formula & space group & case & functional & result \\
\hline
LiMg2Ga & Fm-3m & neutral Li vacancy, 32-atom cell & LDA & density of states within about 0.4 eV of the Fermi level 0.210 states/eV per atom \\
Si$_7$C & P$\bar{4}$3m & - & revPBE & density of states within about 0.4 eV of the Fermi level 0.077 states/eV per atom; energy of mixing from C and Si in the Fd-3m structure 178.0 meV/atom \\
SbVTe4 & Pmn21 & - & PBE & density of states within about 0.4 eV of the Fermi level 0.694 states/eV per atom \\
TiPtSi$_2$ & Pmn2$_1$ & - & revPBE & density of states within about 0.4 eV of the Fermi level 0.418 states/eV per atom \\